Calculated properties

LDA gives Zn2SeTe in P3m1 a formation energy per atom of -0.5 eV atom⁻¹.

PBE gives GaBP2 in P-4m2 (at 20 GPa) a V/N of 14 Å3/atom.